DFT results

According to r2SCAN+rVV10, amorphous Al26.9La10.3Ti2.4O60.5 (remark: a learned potential made the glass) has a density of 4.238 g/cm³, a Young's modulus of 110 GPa, a mean coordination of the cations of 5.22, a mean bond length of 2.071 Å and a formation energy of -3.40 eV/atom.
According to r2SCAN+rVV10, amorphous GeSiSbTe (atomic ratio Ge:Si:Sb:Te = 10:22:10:58) (remark: a learned potential made the glass) has a density of 4.817 g/cm³, a Young's modulus of 19.4 GPa, a mean coordination of 2.78, a mean bond length of 2.626 Å and a formation energy of 0.0293 eV/atom.
According to r2SCAN+rVV10, amorphous GeAsTe (atomic ratio Ge:As:Te = 44:6:50) (remark: a learned potential made the glass) has a density of 5.475 g/cm³, a Young's modulus of 27.6 GPa, a mean coordination of 2.98, a mean bond length of 2.678 Å and a formation energy of 0.0669 eV/atom.
At the r2SCAN level, amorphous Co39Ni29Nb20W12 (remark: a learned potential made the glass) shows a density of 10.50 g/cm³, a mean coordination of 12.4, a mean bond length of 2.632 Å and a formation energy of 0.0711 eV/atom.
At the r2SCAN+rVV10 level, amorphous Ge50Si8Se42 (remark: a learned potential made the glass) shows a density of 4.636 g/cm³, a Young's modulus of 38.6 GPa, a mean coordination of 3.17, a mean bond length of 2.453 Å and a formation energy of -0.0931 eV/atom.
According to r2SCAN+rVV10, amorphous Hf15Zr11.7Si6.7O66.7 (remark: a learned potential made the glass) has a density of 6.680 g/cm³, a Young's modulus of 117 GPa, a mean coordination of the cations of 5.92, a mean bond length of 2.048 Å and a formation energy of -3.53 eV/atom.
At the r2SCAN+rVV10 level, amorphous Bi9.8Ti2.4Te22.7O65 (remark: a learned potential made the glass) shows a density of 6.257 g/cm³, a Young's modulus of 41.7 GPa, a mean coordination of the cations of 4.63, a mean bond length of 2.093 Å and a formation energy of -1.34 eV/atom.
According to r2SCAN, amorphous FeWB (atomic ratio Fe:W:B = 77:8:15) (remark: a learned potential made the glass) has a density of 8.756 g/cm³, a mean coordination of 12.4, a mean bond length of 2.526 Å and a formation energy of 0.115 eV/atom.